## orthorhombic MgSeO$_4$ (space group Cmcm, No. 63)
rSCAN results
remark: doubtful: it includes the strain energy of another functional's geometry
energy of formation: -1.60 eV/atom
measured: MgSeO4 (phase not stated): formation enthalpy -968.51 kJ/mol, or -1.673 eV/atom (298 K)

## cubic Zr$_8$C$_7$N (space group Fm$\bar{3}$m, No. 225)
PET-OMAD-S (machine-learned potential) results
energy of formation: -1.10 eV/atom

## NbW$_3$Te$_4$Se$_4$, two-dimensional structure
SevenNet-l3i5 (machine-learned potential) results
energy of formation: -0.40 eV/atom

## Ba2AlAs (space group Amm2)
GGA-PBEsol results
remark: doubtful: it includes the strain energy of another functional's geometry
energy of formation: -0.65 eV/atom